DFT results

According to r2SCAN meta-GGA, substitution of Si by Co at the coincidence interface formed by the Si-terminated (111) surface of CoSi₂ and the Ta-terminated (0001) surface of WC-type TaN (lowest-energy site, 1 antisite per 0.86 nm², 7:12 surface-cell coincidence, twist 10.9°, TaN strain -2.2% and -2.2%) (remark: an idealized interface, with no sites tried inside the TaN) has a d_min(Co-Si) at the antisite atom of 2.35 Å, a nearest-neighbour Co-Co distance of the antisite atom of 2.62 Å, a Co-antisite Bader charge of -0.11 e, a Hirshfeld magnetic moment of the Co antisite of 0.44 Bohr magnetons and a volume of the Voronoi cell centered on the antisite Co atom of 11.5 Å3.
According to r2SCAN meta-GGA, Co substituting for Si at the Σ5 (310)[001] symmetric tilt grain boundary in fluorite CoSi2 (most stable site, one antisite atom per 0.89 nm²) has a d_min(Co-Si) at the antisite atom of 2.26 Å, a nearest-neighbour Co-Co distance of the antisite atom of 2.51 Å, a Co-antisite Bader charge of -0.35 e, a Hirshfeld magnetic moment of the Co antisite of 0.00 Bohr magnetons and a volume of the Voronoi cell centered on the antisite Co atom of 12.3 Å3.